Simulation summary

Compound; System; Method; Remark; BDE(0 K) [eV]
gas-phase dissociation c-C4H8 → C4H7 (SMILES [CH]1CCC1) + H; parent molecule: cyclobutane; PBE0-D3(BJ)//ωB97X-D3(BJ); not checked against measurements; 4.02
gas-phase dissociation InCl3(OMe2) → InCl3 + Me2O; -; B2GP-PLYP-D3(BJ)//ωB97X-D3(BJ); not checked against measurements; 1.09
the gas-phase dissociation TiCpBr → TiCp + Br; -; B2GP-PLYP-D3(BJ)//ωB97X-D3(BJ); "not checked against measurements; a ground state's spin is unsure"; 4.90
gas-phase GaHI2 fragmenting into GaI2 and atomic hydrogen; -; ωB97M-V//ωB97X-D3(BJ); not checked against measurements; 3.03
gas-phase dissociation SnMe3(NEt2) → SnMe3 + NEt2; -; B2GP-PLYP-D3(BJ)//ωB97X-D3(BJ); not checked against measurements; 2.75
the gas-phase dissociation Hf(SiH3)4 → Hf(SiH3)3 + SiH3; -; PBE0-D3(BJ)//ωB97X-D3(BJ); not checked against measurements; 2.55
gas-phase dissociation PCl2(OiPr) → PCl(OiPr) + Cl; -; CCSD(T)//ωB97X-D3(BJ); not checked against measurements; 3.55
gas-phase Al(CF3)Cl fragmenting into Al(CF3) and atomic chlorine; -; CCSD(T)//ωB97X-D3(BJ); not checked against measurements; 3.33
gas-phase dissociation Nb(NtBu)Br3 → Nb(NtBu)Br2 + Br; -; r2SCAN-D4//ωB97X-D3(BJ); not checked against measurements; 4.03
the gas-phase dissociation SiH3(NCO) → SiH3 + NCO; -; ωB97M-V//ωB97X-D3(BJ); not checked against measurements; 4.99
dissociation of gaseous AgI into Ag and I atoms; -; r2SCAN-D4//ωB97X-D3(BJ); "not checked against measurements; includes a large, rough spin-orbit shift"; 2.42
gas-phase GeCl2(NH3) fragmenting into GeCl(NH3) and atomic chlorine; -; ωB97M-V//ωB97X-D3(BJ); not checked against measurements; 4.18
gas-phase dissociation allyl → C2H3 + CH2; parent molecule: allyl radical; PBE0-D3(BJ)//ωB97X-D3(BJ); not checked against measurements; 5.34
gas-phase dissociation Ru(CO)(CNMe) → Ru(CO) + CNMe; CNMe: methyl isocyanide; r2SCAN-D4//ωB97X-D3(BJ); "not checked against measurements; a ground state's spin is unsure"; 2.06
gas-phase GeHI2 fragmenting into GeI2 and atomic hydrogen; -; ωB97M-V//ωB97X-D3(BJ); not checked against measurements; 1.47
the gas-phase dissociation TiF(OH)2 → TiF(OH) + OH; -; PBE0-D3(BJ)//ωB97X-D3(BJ); not checked against measurements; 5.01
gas-phase SiF(NH3) fragmenting into Si(NH3) and atomic fluorine; -; CCSD(T)//ωB97X-D3(BJ); not checked against measurements; 5.85
the gas-phase dissociation HfCl(NH2) → HfCl + NH2; -; CCSD(T)//ωB97X-D3(BJ); "not checked against measurements; the spin-orbit correction may lower a closed shell slightly too much"; 4.57
gas-phase dissociation CH2NH2 → CH2=NH + H; parent molecule: aminomethyl radical; PBE0-D3(BJ)//ωB97X-D3(BJ); not checked against measurements; 1.74
gas-phase InClBr fragmenting into InCl and atomic bromine; -; ωB97M-V//ωB97X-D3(BJ); not checked against measurements; 1.32
gas-phase CoF2(OH) fragmenting into CoF(OH) and atomic fluorine; -; ωB97M-V//ωB97X-D3(BJ); not checked against measurements; 3.04
the gas-phase dissociation ReH4 → ReH3 + H; -; PBE0-D3(BJ)//ωB97X-D3(BJ); "not checked against measurements; a ground state's spin is unsure"; 2.69
gas-phase dissociation Ta(NEtMe) → Ta + NEtMe; -; B2GP-PLYP-D3(BJ)//ωB97X-D3(BJ); "not checked against measurements; spin-contaminated; an atom's spin-orbit lowering may be too small"; 3.58
the gas-phase dissociation InH2(PH3) → InH(PH3) + H; -; B2GP-PLYP-D3(BJ)//ωB97X-D3(BJ); not checked against measurements; 1.45
gas-phase CoOF2 fragmenting into CoF2 and atomic oxygen; -; ωB97M-V//ωB97X-D3(BJ); "not checked against measurements; unsure, as CCSD(T) disagrees"; 1.41
the gas-phase dissociation Mg(NMe2) → Mg + NMe2; -; CCSD(T)//ωB97X-D3(BJ); not checked against measurements; 1.31
gas-phase dissociation GeMe(CF3) → Ge(CF3) + CH3; -; ωB97M-V//ωB97X-D3(BJ); not checked against measurements; 2.84
gas-phase SiH2(CO) fragmenting into SiH(CO) and atomic hydrogen; -; CCSD(T)//ωB97X-D3(BJ); not checked against measurements; 3.01
gas-phase dissociation Sn(OH)(Me-amd) → Sn(Me-amd) + OH; Me-amd: N,N'-dimethylacetamidinato; ωB97M-V//ωB97X-D3(BJ); not checked against measurements; 3.94
the gas-phase dissociation GaMe(SH) → GaMe + SH; -; CCSD(T)//ωB97X-D3(BJ); not checked against measurements; 1.98
gas-phase dissociation GaMe(OMe)2 → GaMe(OMe) + OCH3; -; CCSD(T)//ωB97X-D3(BJ); not checked against measurements; 4.01
gas-phase MoHF5 fragmenting into MoF5 and atomic hydrogen; -; ωB97M-V//ωB97X-D3(BJ); not checked against measurements; 1.06